crystal	symmetry	case	functional	volume [Å^3/atom]
SbSO	I4/mmm, #139	-	PET-MAD-S 1.6 (machine-learned potential)	17.5
CaPdCuGe₂	I4̄m2, #119	-	DFT (PBEsol)	17.8
NaLiCuPS₄	I4̄, #82	ε_biax = -1.6% in the (001) plane	r2SCAN+D3(BJ)	19.0
FrLiS	Cmcm, #63	-	DFT (PBEsol)	34.9